DFT results

Formula; Space group; Theory; Result
Co2Pd3Ni4; C2/m; EAM (force field); lowest optical phonon at the zone centre (negative if imaginary) 123.3 cm⁻¹
orthorhombic Cd2HgTe3; Imm2, No. 44; HSE06 hybrid DFT; "lattice constant a 4.645 Å; lattice constant b 13.92 Å; lattice constant c 6.558 Å; density 6.329 g/cm³; mean distance to the nearest neighbour 2.841 Å; shortest distance between two atoms 2.841 Å"